First-principles data

Crystal  Symmetry  Case  Functional  Remark  Volume [Å³/atom]
Sc2ZrN  Immm, no. 71  -  DFT (r2SCAN)  -  18.3
HgGa4P4Se  R3m, no. 160  -  DFT-PBEsol  -  21.5
GeSi3  Cc  -1.5% uniaxial strain along [100]  PET-OMat-S (machine-learned potential)  -  19.0
ordered Si0.5Sn0.5O2  P21/c, no. 14  -  DFT (r2SCAN)  -  9.8
V2Mn  I4/mmm, no. 139  -1.5% (110) biaxial strain  PET-OMat-S (machine-learned potential)  -  12.1
BaGaSi  Pmmm, no. 47  -  r2SCAN+SOC  -  26.7
WMo2STe2Se3  Cm, no. 8  -  rVV10  -  22.7
YAgS2  P3m1  -  DFT (r2SCAN)  -  23.4
Sn3Sb2Se6  P-31m, no. 162  -  DFT-PBEsol  -  27.9
In3BP4  R3m, no. 160  -  DFT-PBEsol  -  21.9
ordered Hf0.5Zr0.5GeO4  Cm, no. 8  P = 15 GPa  SevenNet-l3i5 (machine-learned potential)  -  11.7
CaLaLiS3  C2/m, no. 12  -  PET-MAD-S 1.6 (machine-learned potential)  -  23.4
NbNi2  Cmcm, no. 63  +1.6% (001) biaxial strain  DFT-PBEsol  -  12.9
BaCoSiO6  P312  -  DFT (LDA)  not the ground state; doubtful  12.4
GaAl2N3  P63mc, no. 186  -1% (0001) biaxial strain  DFT-PBEsol  -  10.6
ScPdSi  Pnma  -  DFT-PBEsol  -  16.1